First-principles data

RPBE on r²SCAN geometries run on rhodium interstitial in amorphous MoN, relaxed from the largest voids, mean over sites (remark: not checked against measurements; a learned potential made the glass; the glass settled further at some sites) finished: formation energy with μ_Rh = E(bulk Rh) = 0.93 eV